First-principles data

Formula; Space group; lab value; Method; Remark; Result
monoclinic Al2Ga2InAsP4; Cm; -; MACE-MPA-0 (machine-learned potential); -; "VRH shear modulus G 39.79 GPa; E_VRH 102.9 GPa; ω_max(Γ) of the simulation cell 413.3 cm⁻¹; ΔE_mix vs. Cm InGa2Al2As5 and Cm InGa2Al2P5 -0.980 meV/atom; ν_VRH 0.293; Vickers hardness (empirical model) 6.008 GPa"
rhombohedral K-Pt-Pd compound K4PtPd; R-3m; -; PET-MAD-S 1.6 (machine-learned potential); -; "VRH shear modulus G 7.38 GPa; E_VRH 19.30 GPa; elastic stiffness coefficient c11 26.33 GPa; elastic stiffness coefficient c12 11.76 GPa; elastic stiffness coefficient c13 12.54 GPa; elastic stiffness coefficient c33 24.28 GPa"
triclinic strontium calcium magnesium oxide (SrCaMg2O8); P-1; -; MACE-MPA-0 (machine-learned potential); -; "VRH shear modulus G 38.76 GPa; E_VRH 103.8 GPa; ω_max(Γ) of the simulation cell 849.7 cm⁻¹; ΔE_mix vs. P21/c CaMgO4 and P21/c SrMgO4 -4.273 meV/atom; ν_VRH 0.340; polycrystalline longitudinal sound velocity 6.745 km s⁻¹"
Li2S3; Cmc21; -; MACE-MPA-0 (machine-learned potential); -; "VRH shear modulus G 7.76 GPa; E_VRH 20.30 GPa; ω_max(Γ) of the simulation cell 434.9 cm⁻¹; ν_VRH 0.308; polycrystalline longitudinal sound velocity 3.908 km s⁻¹; S-wave velocity of the polycrystalline material 2.059 km s⁻¹"
monoclinic molybdenum carbide (Mo6C5); C2/m; -; MACE-MPA-0 (machine-learned potential); -; "VRH shear modulus G 105.5 GPa; E_VRH 278.6 GPa; ν_VRH 0.321; polycrystalline longitudinal sound velocity 6.903 km s⁻¹; S-wave velocity of the polycrystalline material 3.547 km s⁻¹; Debye characteristic temperature from elastic data 524.7 K"
Hf2VCN2; Imm2; -; PET-OMat-S (machine-learned potential); not the ground state; "VRH shear modulus G 148.3 GPa; E_VRH 370.3 GPa; ν_VRH 0.248; polycrystalline longitudinal sound velocity 6.295 km s⁻¹; S-wave velocity of the polycrystalline material 3.644 km s⁻¹; Debye characteristic temperature from elastic data 539.9 K"
tetragonal Ni-Cu-Al compound NiCuAl2; P4/mmm; -; MACE-MPA-0 (machine-learned potential); -; "VRH shear modulus G 50.85 GPa; E_VRH 136.8 GPa; elastic stiffness coefficient c11 182.0 GPa; elastic stiffness coefficient c12 128.7 GPa; elastic stiffness coefficient c13 136.2 GPa; elastic stiffness coefficient c33 162.5 GPa"
InGaAlAs3; P3m1; -; PET-OMat-S+D3(BJ) (machine-learned potential); -; "VRH shear modulus G 31.78 GPa; E_VRH 81.63 GPa; elastic stiffness coefficient c11 110.9 GPa; elastic stiffness coefficient c12 40.87 GPa; elastic stiffness coefficient c13 35.29 GPa; elastic stiffness coefficient c33 122.8 GPa"
monoclinic GaIn3PSb3; Cm; -; MACE-MPA-0 (machine-learned potential); -; "VRH shear modulus G 19.39 GPa; E_VRH 50.75 GPa; ω_max(Γ) of the simulation cell 290.1 cm⁻¹; ΔE_mix vs. Cm In4PSb3 and Cm Ga4PSb3 25.60 meV/atom"
cubic Ag; Fm-3m; shear modulus 28 GPa (single crystal), Young's modulus 83 GPa (fcc), C11 120 GPa (fcc, single crystal, 298 K), C12 93.4 GPa (single crystal, 293 K), C44 46.1 GPa (single crystal), Poisson's ratio 0.37 (fcc, annealed); EAM (force field); -; "VRH shear modulus G 29.86 GPa; E_VRH 81.77 GPa; elastic stiffness coefficient c11 124.8 GPa; elastic stiffness coefficient c12 93.82 GPa; elastic stiffness coefficient c44 46.27 GPa; ν_VRH 0.369"
orthorhombic SiGe; Pmma; -; GFN1-xTB (tight binding); -; "VRH shear modulus G 39.24 GPa; E_VRH 100.7 GPa"
monoclinic In4SeS3; Pm; -; PET-MAD-S 1.6+D3(BJ) (machine-learned potential); -; "VRH shear modulus G 21.14 GPa; E_VRH 52.52 GPa; ω_max(Γ) of the simulation cell 326.1 cm⁻¹; ΔE_mix vs. Pnnm InS and Pnnm InSe 4.540 meV/atom; ν_VRH 0.242; polycrystalline longitudinal sound velocity 3.402 km s⁻¹"